First-principles data

At the r²SCAN level, Cs4HgP2 (R-3m) shows a mean atomic volume of 45 Å³ per atom.

At the HSE06+D3(BJ) level, Au$_3$F$_2$S (#71) shows a mean atomic volume of 16 Å³ per atom.

According to r2SCAN+SOC, Gd$_2$O$_7$Si$_2$ (#12) (+1.5% equibiaxial strain in (100)) has a max. atomic spin moment m$_s$ of 6.732 Bohr magnetons and a maximum absolute local orbital moment of 0.004 Bohr magnetons.

According to PBEsol, Cr$_2$FeMo (#225) (remark: not the ground state) has a mean atomic volume of 12 Å³ per atom.